Simulation summary

At the r²SCAN level, LiZrCuAu3 (space group R3m) shows an electronic density of states near the Fermi level (within about 0.4 eV) of 0.565 states/eV per atom. According to r²SCAN, FePdNi2N (space group P4/mmm) has an electronic density of states near the Fermi level (within about 0.4 eV) of 0.701 states/eV per atom, a spin polarisation in the vicinity of the Fermi level of -57.67 % and a maximum local spin moment of 3.004 μ_B. At the HSE06 level, Nb2SnC (space group Cmcm) shows an electronic density of states near the Fermi level (within about 0.4 eV) of 0.362 states/eV per atom. At the r²SCAN level, substitutional Cu on the Co site in YCo2AlC (space group Cmcm) (sublattice concentration 1/12) shows an electronic density of states near the Fermi level (within about 0.4 eV) of 0.515 states/eV per atom. At the HSE06 level, substitutional Ag on the Ca site in Ca2Cu3O5 (space group Cmmm) (sublattice concentration 1/8) shows an electronic density of states near the Fermi level (within about 0.4 eV) of 0.210 states/eV per atom. According to LDA+U, P substituting for Al in CuAl2O4 (space group I41/amd) (1 in 8) has an electronic density of states near the Fermi level (within about 0.4 eV) of 0.172 states/eV per atom, a spin polarisation in the vicinity of the Fermi level of -98.71 %, a total magnetization of the cell of 1.999 μ_B and a maximum local spin moment of 0.416 μ_B. At the HSE06 level, Zr substituting for Ba in Ba2Mg3Ag (space group R-3m) (1 in 8) shows an electronic density of states near the Fermi level (within about 0.4 eV) of 0.727 states/eV per atom. According to r²SCAN, Zr3TaC2 (space group P-3m1) has an electronic density of states near the Fermi level (within about 0.4 eV) of 0.696 states/eV per atom, a stiffness matrix element C11 of 323.5 GPa, a stiffness matrix element C12 of 61.59 GPa, a stiffness matrix element C13 of 62.24 GPa, a stiffness matrix element C33 of 267.7 GPa and a stiffness matrix element C44 of 3.20 GPa. At the PBEsol level, neutral antisite Zn on the Sn sublattice (9-fold site) in Co2ZnSn4 (space group R-3m) (supercell of 28 atoms) shows an electronic density of states near the Fermi level (within about 0.4 eV) of 0.614 states/eV per atom. According to r²SCAN, Nb6CuAsP (space group P-6) has an electronic density of states near the Fermi level (within about 0.4 eV) of 0.739 states/eV per atom and a highest zone-center phonon frequency of the computed cell of 376.1 cm⁻¹. According to r2SCAN+D3(BJ), substitutional Se on the S site (site 2 of 3) in Ta2PdS6 (space group C2/m) (sublattice concentration 1/18) has an electronic density of states near the Fermi level (within about 0.4 eV) of 0.097 states/eV per atom. According to SG4, substitutional Ga on the In site in Pt7In (space group Fm-3m) (sublattice concentration 1/8) has an electronic density of states near the Fermi level (within about 0.4 eV) of 1.146 states/eV per atom.